Computed values

* monoclinic hafnium(IV) oxide in P2₁/c, #14, (Al(Hf) + Al(Hf)) complex, net spin 1 μB at charge -1 and 0 μB at charge -2, in a metastable form at charge -1: HISS (remark: one charge is never the lowest (negative U); such barriers missed their lab check, and real ones can be far lower) classical thermal barrier for electron capture from the 1D configuration-coordinate model, starting charge state -1 1.81 eV, Marcus-theory energy barrier to electron capture, initial charge -1 2.36 eV